Computed values

At the r2SCAN+rVV10 level, the reaction Mo(PhEt)2 → C16H19Mo* + H* (by C-H scission; Mo(PhEt)2 = bis(ethylbenzene)molybdenum) at a full inhibitor layer of acetylacetone (enol) (bound by Hacac → C5H7O2* + ½ H2; 2.7 per nm²), less one molecule per cell, on clean W(110) (A = 1.48 nm² per cell) shows a Bader net atomic charge of the reacting C at the saddle point of -0.47 e and a Bader net atomic charge of the reacting H at the saddle point of -0.10 e. According to r2SCAN+rVV10, the reaction Ru(tmm)(CO)3 → Ru(tmm)(CO)2* + CO* (Ru(tmm)(CO)3 = tricarbonyl(trimethylenemethane)ruthenium) at a full inhibitor layer of thiophene (bound by thiophene → C4H4S*; 2.5 per nm²) on clean Ru(0001) (A = 1.57 nm² per cell) (remark: an unconfirmed saddle) has a Bader net atomic charge of the reacting C at the saddle point of 0.59 e.